PET-OMat-S (machine-learned potential) gives Ca2SiTe2Se2 [Cmmm] (remark: doubtful: the cell and its end members may not have kept one structure) a mixing energy relative to Ca2SiSe4 and Ca2SiTe4 in the Cmmm structure of 61.76 meV per atom.
PET-OMat-S (machine-learned potential) gives Ca2SiTe3Se [Amm2] (remark: doubtful: the cell and its end members may not have kept one structure) a mixing energy relative to Ca2SiSe4 and Ca2SiTe4 in the Cmmm structure of 33.70 meV per atom.